| compound | symmetry | functional | remark | formation energy [eV atom⁻¹] |
|---|---|---|---|---|
| La5Ag4Zn | P4/mmm | OFR2 | doubtful: it includes the strain energy of another functional's geometry | -0.26 |